Crystal & Space group & System & Functional & Remark & Result \\
\hline
Hf6CO2 & P-31m & - & DFT (PBEsol) & - & elastic constant C33 311.7 GPa; elastic constant C44 76.72 GPa; Poisson's ratio (Hill average) 0.298; longitudinal speed of sound in a polycrystal 4.673 km/s; transverse speed of sound in a polycrystal 2.506 km/s; elastic Debye temperature 336.1 K \\
In5AlN5As & P3m1 & - & HSE12 & doubtful: the k-points may have missed a band edge, or a crossing of bands & calculated widest gap near the Fermi level 0.241 eV; calculated gap between filled and empty levels 0.241 eV \\
S5 Ti1 & Cmcm & atomically thin sheet, 2 layers & r²SCAN+D3(BJ) & - & cleavage energy 0.33 J/m² \\
Ta2NbAl9 & I4/mmm & neutral Nb vacancy, 48-atom cell, from the pure elements & DFT (PBEsol) & - & formation energy 2.60 eV \\
Al8 Ir2 V1 & Immm & (001) slab, 5.5 Å film & TM & doubtful: it includes the strain energy of another functional's geometry & surface energy 2.41 J/m² \\
BaAl2S4 & I422 & - & HSE06 hybrid DFT & - & formation energy -1.67 eV per atom \\
O11 Sr1 Ta4 & P6₃22 & - & HSE06 hybrid DFT & - & formation energy -3.06 eV per atom \\
Fe3 Ni7 Pd1 Pt1 & Pmm2 & point defect Pd_Fe⁰ (next to 10 Ni and 2 Pt), 48-atom cell, from the pure elements & DFT (PBEsol) & - & formation energy 0.39 eV \\
Mo1 W5 & C2/m & (100) slab, 18.9 Å film & DFT (PBEsol) & doubtful: this method may have relaxed the cell to another structure than the given one & surface energy 4.35 J/m² \\
K2Na3AuO4 & C2/m & neutral K vacancy, 30-atom cell & r2SCAN meta-GGA & - & mean outward shift of the defect site's first shell of neighbours 0.113 Å; largest shift of a host atom 0.275 Å \\
Ca2 Cl3 Cs2 F1 H2 & Fmmm & - & HISS & doubtful: the cell and its end members may not have kept one structure & energy of mixing from CsCaHF2 and CsCaHCl2 in the P4/mmm structure 25.29 meV/atom \\
tetragonal BiOCl & - & atomically thin sheet, 2 layers & DFT-LDA & - & hole mass (harmonic mean over directions) 0.752 m_e \\